CuPd2Sc (I4/mmm) / GGA-PBEsol / c13: 133.6 GPa / c33: 196.1 GPa / c44: 78.35 GPa / ν_H: 0.331 / polycrystalline longitudinal sound velocity: 5.072 km/s / polycrystalline transverse sound velocity: 2.547 km/s
Cu3Ni4Co (P3m1) / r²SCAN / c13: 104.2 GPa / c33: 333.8 GPa / c44: 52.05 GPa / largest local magnetic moment (spin contribution): 1.959 μ_B / ν_H: 0.328
CuNiIrBa (R3m) / GGA-PBEsol / c13: 23.78 GPa / c33: 129.5 GPa / c44: 9.97 GPa / ν_H: 0.336
LaCoNiP2 (I-4m2) / GGA-PBEsol / c13: 106.8 GPa / c33: 104.9 GPa / c44: 72.51 GPa / largest local magnetic moment (spin contribution): 0.669 μ_B / ν_H: 0.325 / polycrystalline longitudinal sound velocity: 5.085 km/s
Ni3Co2 (I4/mmm) / GGA-PBEsol (remark: doubtful: it relaxed to a cell whose proportions differ from the given one's by over 8%) / c13: 178.5 GPa / c33: 347.3 GPa / c44: 164.9 GPa / largest local magnetic moment (spin contribution): 1.704 μ_B / ν_H: 0.279 / polycrystalline longitudinal sound velocity: 6.522 km/s
ordered In0.2Al0.8Sb (I-4m2) / GGA-PBEsol / c13: 39.03 GPa / c33: 75.55 GPa / c44: 34.52 GPa / ν_H: 0.276 / Vickers hardness H_V from an empirical formula: 4.092 GPa / polycrystalline longitudinal sound velocity: 4.377 km/s
CrLi2NaO4 (I-42m) / GGA-PBEsol / c13: 49.35 GPa / c33: 45.60 GPa / c44: 38.92 GPa / largest local magnetic moment (spin contribution): 0.792 μ_B / ν_H: 0.302 / polycrystalline longitudinal sound velocity: 5.538 km/s
CaRhCoP2 (I-4m2) / GGA-PBEsol / c13: 86.43 GPa / c33: 236.5 GPa / c44: 89.89 GPa / largest local magnetic moment (spin contribution): 0.440 μ_B / ν_H: 0.246 / polycrystalline longitudinal sound velocity: 6.236 km/s
GaBiTeO6 (P312) / GGA-PBEsol / c13: 94.65 GPa / c33: 176.9 GPa / c44: 72.24 GPa / ν_H: 0.305 / polycrystalline longitudinal sound velocity: 5.648 km/s / polycrystalline transverse sound velocity: 2.992 km/s
InTl4Br5 (I4/m) / GGA-PBEsol / c13: 7.33 GPa / c33: 48.48 GPa / c44: 2.87 GPa / ν_H: 0.347 / polycrystalline longitudinal sound velocity: 2.202 km/s / polycrystalline transverse sound velocity: 1.066 km/s
Ni3Pd3Co4 (P3m1) / r²SCAN / c13: 120.5 GPa / c33: 320.8 GPa / c44: 57.55 GPa / largest local magnetic moment (spin contribution): 2.135 μ_B / ν_H: 0.326
Bi3Mn2 (R-3c) / GGA-PBEsol / c13: 35.29 GPa / c33: 77.57 GPa / c44: 37.67 GPa / largest local magnetic moment (spin contribution): 3.163 μ_B / ν_H: 0.279 / polycrystalline longitudinal sound velocity: 2.771 km/s